Computed values

Within RPBE on r²SCAN geometries, the Sc_Rh defect in AlRh (Pm-3m) (chemical potentials bounded by the elemental phases or spontaneous vacancy formation, competing compounds not considered) (remark: not checked against measurements; may not be converged with the cell's size) is found to have a Sc impurity formation energy in the Rh-rich limit, referenced to bulk Sc of 2.11 eV and a Sc impurity formation energy in the Al-rich limit, referenced to bulk Sc of 0.52 eV.
Within r2SCAN meta-GGA, the Mn_Al defect in Al3Nb (I4/mmm) (most favorable crystallographically distinct site) (remark: not checked against measurements) is found to have a heat of solution of manganese (references: bulk Mn and bulk Al) of 0.73 eV.
Within optB86b-vdW on r²SCAN geometries, Si on Hf's site in HfC (Fm-3m) (remark: not checked against measurements) is found to have a heat of solution of silicon (references: bulk Si and bulk Hf) of 5.56 eV.
The Ag_Ni defect in NiSi2 (Fm-3m) was studied in optB86b-vdW on r²SCAN geometries (remark: not checked against measurements), where its heat of solution of silver (references: bulk Ag and bulk Ni) equals 3.40 eV.
Within RPBE on r²SCAN geometries, the Ir_Si defect in RuSi (Pm-3m) (remark: not checked against measurements) is found to have a heat of solution of iridium (references: bulk Ir and bulk Si) of 2.80 eV.
Within optB86b-vdW on r²SCAN geometries, the Na_Ta defect in TaN (P-62m) (most favorable crystallographically distinct site) (remark: not checked against measurements; may not be converged with the cell's size) is found to have a heat of solution of sodium (references: bulk Na and bulk Ta) of 2.01 eV.
Within RPBE on r²SCAN geometries, the Al_Rh defect in RhSi (Pnma) (remark: not checked against measurements) is found to have a heat of solution of aluminum (references: bulk Al and bulk Rh) of 1.60 eV.
Within RPBE on rescaled r²SCAN geometries, the V_N–Br complex in AlTiN2 (I4_1/amd) (Br with 3 Al, 3 Ti, 10 N neighbours, energy includes forming the N vacancy, Br source HBr with H2 as by-product, removed N to the pure element) (remark: not checked against measurements) is found to have an energy of solution ΔE_sol (ZPE not included) of 7.62 eV and a ΔE_sol (with r2SCAN ZPE correction) of 7.64 eV.
The Sn_Mo defect in AlMo3 (Pm-3n) (chemical potentials bounded by the elemental phases or spontaneous vacancy formation, competing compounds not considered) was studied in RPBE on r²SCAN geometries (remark: not checked against measurements), where its Sn impurity formation energy in the Mo-rich limit, referenced to bulk Sn equals 2.20 eV and its Sn impurity formation energy in the Al-rich limit, referenced to bulk Sn equals 1.89 eV.
The Ta_Os defect in AlOs (Pm-3m) was studied in PBEsol on r²SCAN geometries (remark: not checked against measurements), where its heat of solution of tantalum (references: bulk Ta and bulk Os) equals 0.42 eV.
Within RPBE on r²SCAN geometries, the In_i defect in TaSi2 (P6_222) (remark: not checked against measurements; it pushes an atom of Si off its site) is found to have an In defect formation energy (reference: elemental bulk In) of 5.76 eV.
Within RPBE on rescaled r²SCAN geometries, interstitial Br in HfN (Fm-3m) (most stable site, Br takes a site of N and pushes that atom out, Br next to 4 N and 6 Hf, host N displaced off the lattice sites, Br taken from HBr with release of H2) (remark: not checked against measurements; the small cell strains the interstitial, raising its energy) is found to have an energy of solution ΔE_sol (ZPE not included) of 10.41 eV and a ΔE_sol (with r2SCAN ZPE correction) of 10.43 eV.
The F–vacancy complex in Re (P6_3/mmc) (vacancy creation plus F insertion from a F2 gas reservoir, F–Re coordination number 3) was studied in r2SCAN meta-GGA (remark: not checked against measurements), where its energy of solution ΔE_sol (ZPE not included) equals 1.45 eV and its heat of solution with zero-point correction equals 1.48 eV.
The Pd_Al defect in AlSc (Pm-3m) was studied in RPBE on r²SCAN geometries (remark: not checked against measurements), where its heat of solution of palladium (references: bulk Pd and bulk Al) equals -0.70 eV.
Within HSE06 on r²SCAN geometries, an Ni atom dissolved interstitially in amorphous HfSiO4 (q = -1, E_F = E_g/2 above the VBM, average of the lowest-energy sites of all cells) (remark: not checked against measurements; a learned potential made the glass) is found to have an E_sol (ref. free Ni atom) of 0.05 eV.
Within optB86b-vdW on r²SCAN geometries, the Bi_Ti defect in TiSi2 (Cmcm) (chemical potentials bounded by the elemental phases or spontaneous vacancy formation, competing compounds not considered) (remark: not checked against measurements) is found to have a Bi impurity formation energy in the Ti-rich limit, referenced to bulk Bi of 6.93 eV and a Bi impurity formation energy in the Si-rich limit, referenced to bulk Bi of 5.23 eV.